Computed values

compound & space group & method & remark & magnetic moment [μB per atom] \\
\hline
cubic ZnS & - & r2SCAN+rVV10 & - & 0.0 \\
PtBi2 & P31m, trigonal & r2SCAN+rVV10 & - & 0.0 \\
Ba2AlSbO6 & Fm-3m, cubic & DFT-r2SCAN & - & 0.0 \\
La2TeS2 & Pnma & DFT-r2SCAN & - & 0.0 \\
Zr2Pt2In & P4/mbm, tetragonal & DFT-r2SCAN & - & 0.0 \\
KNaMg2H6 & R32, rhombohedral & DFT-r2SCAN & - & 0.0 \\
YCu & Pm-3m, cubic & DFT-PBE & - & 0.0 \\
Bi2ZnTiO6 & I4mm, tetragonal & r2SCAN+rVV10 & - & 0.0 \\
Ni13Sn3Te2 & I4/mmm, tetragonal & DFT-r2SCAN & - & 0.0 \\
ThAgAu2 & Fm-3m, cubic & DFT-r2SCAN & - & 0.0 \\
kawazulite (Bi2Te2Se) & - & r2SCAN+D4 & - & 0.0 \\
AcPd2Si2 & I4/mmm, tetragonal & DFT-r2SCAN & - & 0.0 \\
α-NbPd3 & - & DFT-r2SCAN & - & 0.0 \\
NbAsSe2 & R-3m, rhombohedral & DFT-r2SCAN & the magnetic order is undecided & 0.2 \\
β-NaVO3 & Pnma, orthorhombic & DFT-r2SCAN & - & 0.0 \\
LiAlSnSe4 & I-4, tetragonal & r2SCAN+rVV10 & - & 0.0 \\
Pr2ZnGeO6 & R-3, rhombohedral & DFT-r2SCAN & 4f moments left out & 0.0 \\
CaNpO4 & C2/m & DFT-r2SCAN & - & 0.2 \\
K2ZrTeO6 & Fm-3m, cubic & DFT-r2SCAN & - & 0.0 \\
beta-SO3 & - & DFT-r2SCAN & - & 0.0 \\
CrB-type ThIr & - & DFT-PBEsol & - & 0.0 \\
Ca25Mg2O27 & R-3m, rhombohedral & r2SCAN+rVV10 & - & 0.0 \\
Sr4Pd9Ag4H2 & R-3m, rhombohedral & DFT-r2SCAN & - & 0.0 \\
Ba2MgTeO6 & Fm-3m & DFT-r2SCAN & - & 0.0 \\
CsAu2Sn2 & P-3m1, trigonal & DFT-r2SCAN & - & 0.0 \\
KNa3Th2P4 & P-3m1, trigonal & r2SCAN+rVV10 & - & 0.0 \\
Li2SO4·H2O & P21, monoclinic & DFT-r2SCAN & - & 0.0 \\
SrAgAs & P63/mmc & r2SCAN+rVV10 & - & 0.0 \\
CsPd3Pb2 & P-3m1, trigonal & r2SCAN+rVV10 & - & 0.0 \\
BaLa2O2F4 & P-3m1, trigonal & r2SCAN+rVV10 & - & 0.0 \\
KZn4P3 & R-3m & DFT-r2SCAN & - & 0.0 \\
La2ZnTiO6 & R-3, rhombohedral & DFT-r2SCAN & - & 0.0 \\